Computed values

Co2Mn3 (space group #15); DFT-HSE06; calculated VBM–CBM gap 0.0 eV